Computed values

## diamond-cubic Ge (Fd-3m, no. 227), defect pair of an O interstitial defect and a Sb substitutional (Oᵢ–Sb_Ge), at the measured lattice, charge +1, atom: Sb with 4 Ge at 2.58 to 2.63 Å and 1 O at 2.89 Å, part of the defect
PBEsol ΔSCF on r2SCAN geometries results
remark: such values missed their lab check, which had only other elements; one k-point can split like atoms by about 0.3 eV
Sb 3d core-level binding energy shift relative to substitutional Sb on the Ge site in charge state +1: -0.13 eV